pristine β-Si₃N₄(0001), Si atom (in Cl3Si; bonded to 3 Cl, and to Si of the surface) of the adsorbed product of the step SiCl3* → SiCl2* + Cl* (earlier: Si2Cl6 dissociates at its bond to SiCl3; SiCl3 = trichlorosilyl), adsorption density 0.67 nm⁻² by HSE06 ΔSCF on r²SCAN+rVV10 geometries (remark: its lab check passed, but had no case like this; the surface is metastable, as it has a lower form; the product may have lower forms) → Si 2p3/2 core ionization energy (relative to the vacuum level of the surface with no adsorbate, calibrated using one experimental peak) 107.68 eV, XPS chemical shift of Si 2p3/2 from the substrate component 0.87 eV
HfO₂ in Pca2₁, N(O), O site, CN = 3 (Hf), d_avg = 2.10 Å, M = 0 μB (q = +1), 1 μB (q = 0) by HISS (remark: this method missed its lab check) → (0/+1) level relative to the valence band maximum 2.23 eV, (0/+1) level's depth below the conduction band minimum 4.74 eV
Ag solute atom at the Σ3 (112) symmetric tilt grain boundary about [1-10] in fcc Ir, solute coverage of one atom per 0.72 nm² by RPBE (remark: only its sign in r2SCAN was checked against measurements) → Rice-Wang strengthening energy per solute atom (positive = strengthening, negative = embrittling), solute in its most stable site on either fracture surface -1.65 eV
a 5-atom Mn cluster on α-cristobalite SiO2(101) with 2.4 OSiMe3 and 2.4 OH per nm² by r²SCAN+rVV10 (remark: this method missed its lab check; reactions weren't searched for, so a lower one may exist) → energy of a surface-bond-breaking form relative to the ground-state intact form -1.85 eV
Ta₄N₅ in I4/m, Beᵢ by r²SCAN (remark: not checked against measurements) → solution energy of Be relative to bulk Be 0.83 eV
bare RuO2(110), ordered monolayer of the alcohol C4H10O (R-OH → RO* + H*, R = butyl, H* on a surface anion), 5.1 molecules per nm², 2 per cell by BEEF-vdW on rev-vdW-DF2 geometries (remark: this kind of calculation missed its lab check; r2SCAN+rVV10's magnetism here may be an artefact; such changes were mostly too negative; protons moved, so the layer isn't quite the equation's product; without spin, though the layer may be magnetic) → coating-induced work function change -1.29 eV
HfZrO4 in P21, Ta on Hf's site, an ordered alloy by G0W0 from r²SCAN + r²SCAN relaxation energies (remark: spin-orbit coupling matters here, and is left out; less sure for a partly filled d or f shell; an unsure finite-size correction; the carriers may be the host's own; a charge may not be stable; the host's gap may be too narrow; not converged with the cell's size; not checked against measurements) → (−5/−3) level relative to the valence band maximum 5.45 eV
baddeleyite (ZrO₂), Sc(Zr)-Cl(O), charge +1, spin 1/2, on the O site with 3 Zr at a mean 2.09 Å, about C1 symmetry, nucleus: Zr with 7 O at 2.04 to 2.27 Å, 2.18 Å from the atom with the most spin by DD-PBE0 on HSE06 geometries (remark: this charge is never the stable one) → ⁹¹Zr nuclear quadrupole coupling constant (NQCC) 13.6 MHz, atomic spin population (Voronoi partitioning) -0.013 electrons
wurtzite ZnO in P63mc, Ag on Zn's site next to a vacancy of O, charge +2, spin 1/2, about Cs symmetry, nucleus: Ag with 3 O at 2.04 to 2.13 Å, part of the defect and with the most spin by HSE (remark: transition-metal guests' couplings missed their lab check; the orbital term is left out, and may be large) → smallest-magnitude principal value of the ¹⁰⁷Ag hyperfine tensor 64.8 MHz, second-strongest principal component of the silver-107 hyperfine interaction 65.7 MHz, largest-magnitude principal value of A(¹⁰⁷Ag) 147 MHz, core-polarization part of the isotropic ¹⁰⁷Ag hyperfine coupling 15.7 MHz
amorphous indium-zinc oxide (2:1 In:Zn), O atom (neighbours Zn at 2.05 Å (which has 4 O), In at 2.10 Å (5 O), In at 2.22 Å (7 O), In at 2.24 Å (5 O); 3.9 Å from the defect) at an O vacancy holding one H (charge +1; as H on metal; the missing O was bonded to 4 In and 1 Zn; nearest metals Zn at 2.1 Å, In at 2.3 Å, In at 2.3 Å, In at 2.5 Å and In at 2.7 Å) by r²SCAN (remark: not checked against measurements; a learned potential made the glass; without the cell's charged background, about 0.2 eV higher per unit of positive charge; with the core hole its sign may differ) → O 1s BE shift (initial state only) vs. mean O BE of the defect-free film 0.48 eV, initial-state ΔBE(O 1s) vs. the same atom without the defect 0.30 eV
interstitial Si near the interface of SiO2 on Si(001) (model 3), 5.4 Å into the Si from interface 1, bonded to 4 Si at charge +2, bonded to 4 Si at charge -1 by HSE (remark: one site in one model; a metastable level; its depth differs with its charge; this method missed its lab check) → Fermi energy relative to the Si VBM at which charge states +2 and +1 are equally stable 0.59 eV, depth of the (+2/+1) transition level below the Si conduction band edge 0.54 eV, thermodynamic transition level ε(+2/+1) relative to the valence band maximum of amorphous SiO₂ 4.00 eV, E_CBM(a-SiO₂) − ε(+2/+1) 3.47 eV
β-ZrF4(100), reaction Zr(OH)* + 3 F* → Zr vacancy + ZrF3(OH)(g) at a top Zr atom (originally bonded to 6 F), 1.54 nm² cell by rev-vdW-DF2//r²SCAN+rVV10 (remark: not checked against measurements) → ΔE_des of the etch product 2.81 eV